First-principles data

When Sb4Ta5 in I4/m, No. 87 is calculated with r2SCAN, the density is 12.18 g/cm³, the energy above competing phases is -36 meV/atom, the cohesive energy is 5.76 eV/atom and the states at Fermi level is 0.40 per eV per atom. When Mo2Tc in I4/mmm is calculated with G₀W₀@r²SCAN, the lifetime of electrons at 2 eV by G0W0 is 5.8 fs, the inelastic mean free path of electrons at 2 eV by G0W0 is 2.2 nm, the inelastic mean free path of electrons at 5 eV by G0W0 is 1.6 nm, the lifetime of holes at 2 eV by G0W0 is 11.4 fs and the inelastic mean free path of holes at 2 eV by G0W0 is 6.2 nm.